Calculated properties

[r²SCAN] full-Heusler LuNi2Sn: crystal density = 10.66 g/cm3, formation energy ΔEcp relative to the most competing phases = 45 meV per atom, atomization energy per atom = 4.66 eV per atom, total DOS at the Fermi energy = 0.59 per eV per atom
[r2SCAN+rVV10] RbCuTiTe3 [P21/m]: calculated bandgap energy = 0.0 eV
[PBE+U] orthorhombic O2V [No. 29]: calculated bandgap energy = 0.8 eV [measured: O2V (P21/c): band gap 0.7 eV (300 K)]
[r²SCAN] cubic Ac2AgIn [No. 225]: E_f = -0.4 eV per atom
[r²SCAN] cubic FeGeIr [No. 216]: net magnetic moment μ = 1.0 Bohr magnetons per atom
[PBEsol against the same mixture] cubic Laves phase Co2Y [No. 227], compare: mixture: formation energy with respect to competing phases (PBEsol) = -18 meV per atom
[r²SCAN] rhombohedral C3FeKN3 [No. 160]: volume per atom = 15 A^3/atom
[LDA against the same mixture] Heusler AlPt2Sc, compare: mixture: LDA energy relative to the mixture of competing phases = 64 meV per atom
[GGA-PBE] tetragonal Bi4Br2Ru [No. 87]: net magnetic moment μ = 0.0 Bohr magnetons per atom
[r²SCAN] CeIrPt2B [P4mm]: E_f = -0.9 eV per atom
[r2SCAN+D4] YOBr [I4/mmm]: E_f = -3.2 eV per atom
[r²SCAN] CsKPb2F6 [I-42m]: crystal density = 5.55 g/cm3, atomization energy per atom = 3.92 eV per atom